surface reaction cyclo[CH2CH2CH2CH2CH2](ads) → cyclo[CH2CH2CH2CH2CH](ads) + H(ads) on Rh(211) by rev-vdW-DF2 → length of the breaking C-H bond in the transition state 1.43 Å, magnitude of the TS imaginary frequency with the slab atoms held fixed 634 1/cm, q_Bader(ads) at the TS 0.11 e, ΔZPE‡ (forward) -0.14 eV
cyclo[C(CH(CH2)(CH3))CHCC(CH3)(O)CHCH]* → cyclo[C(CH(CH2)2)CHCC(CH3)(O)CHCH]* + H* on Ru(10-15) by rev-vdW-DF2 → length of the breaking C-H bond in the transition state 1.56 Å, magnitude of the TS imaginary frequency with the slab atoms held fixed 962 1/cm, q_Bader(ads) at the TS -1.44 e, ΔZPE‡ (forward) -0.17 eV
the reaction MoCp(CO)2(NO)* → Mo(cyclo[CCHCHCHCH])(CO)2(NO)* + H* on Mo(111) by rev-vdW-DF2 (remark: the barrier may be too low, as DFT didn't follow the whole path; it probably has a faster way to split) → length of the breaking C-H bond in the transition state 1.71 Å, magnitude of the TS imaginary frequency with the slab atoms held fixed 728 1/cm, q_Bader(ads) at the TS -2.96 e, ΔZPE‡ (forward) -0.22 eV
bond scission of adsorbed CH3CH(CH3)NC(CH3)(O)NCH(CH3)CH3 that gives CH3CH(CH3)NC(CH3)(O)NC(CH3)CH3* and H* on cobalt (0001) by rev-vdW-DF2 → length of the breaking C-H bond in the transition state 1.46 Å, magnitude of the TS imaginary frequency with the slab atoms held fixed 778 1/cm, q_Bader(ads) at the TS -1.44 e, ΔZPE‡ (forward) -0.17 eV
surface reaction CH2C(O)CHNCH(ads) + O(ads) → CH2C(O)CHNC(ads) + OH(ads) on Cu(111) by rev-vdW-DF2 → length of the breaking C-H bond in the transition state 1.32 Å, length of the forming H-O bond in the transition state 1.30 Å, magnitude of the TS imaginary frequency with the slab atoms held fixed 1319 1/cm, q_Bader(ads) at the TS -1.49 e, ΔZPE‡ (forward) -0.13 eV
the reaction CH3C(CH2)NC* + O* → CH3C(CH)NC* + OH* on Ni(111) by rev-vdW-DF2 → length of the breaking C-H bond in the transition state 1.42 Å, length of the forming H-O bond in the transition state 1.29 Å, magnitude of the TS imaginary frequency with the slab atoms held fixed 1452 1/cm, q_Bader(ads) at the TS -1.27 e, ΔZPE‡ (forward) -0.15 eV
cyclo[CCCH2CH2CCH(O)CH2CH2](ads) + O(ads) → cyclo[CCCH2CH2CH(O)CCHCH2](ads) + OH(ads) on Ir(211) by rev-vdW-DF2 → length of the breaking C-H bond in the transition state 1.43 Å, length of the forming H-O bond in the transition state 1.33 Å, magnitude of the TS imaginary frequency with the slab atoms held fixed 1683 1/cm, q_Bader(ads) at the TS -1.40 e, ΔZPE‡ (forward) -0.14 eV
the reaction CH3C(CH2)CH2* → CH3C(CH)CH2* + H* on Al-terminated Al3Ta(110) by rev-vdW-DF2 → length of the breaking C-H bond in the transition state 1.52 Å, magnitude of the TS imaginary frequency with the slab atoms held fixed 991 1/cm, q_Bader(ads) at the TS -1.44 e, ΔZPE‡ (forward) -0.21 eV
cyclo[CH2CH2CH2CH2CH2CH]* → cyclo[CH2CH2CH2CH2CHCH]* + H* on Si-terminated C54-TiSi2(111) by rev-vdW-DF2 → length of the breaking C-H bond in the transition state 2.12 Å, magnitude of the TS imaginary frequency with the slab atoms held fixed 40 1/cm, q_Bader(ads) at the TS -1.36 e, ΔZPE‡ (forward) -0.16 eV
surface decomposition of CH2CH* to CH2C* + H* on the Si termination of Mo3Si(110) by rev-vdW-DF2 → length of the breaking C-H bond in the transition state 1.73 Å, magnitude of the TS imaginary frequency with the slab atoms held fixed 692 1/cm, q_Bader(ads) at the TS -1.29 e, ΔZPE‡ (forward) -0.16 eV
dissociation of adsorbed CH3NH into adsorbed CH2NH and H on the Hf/N-terminated HfN(100) surface by rev-vdW-DF2 (remark: the program warned about an electronic state) → length of the breaking C-H bond in the transition state 2.16 Å, magnitude of the TS imaginary frequency with the slab atoms held fixed 108 1/cm, q_Bader(ads) at the TS -0.69 e, ΔZPE‡ (forward) -0.16 eV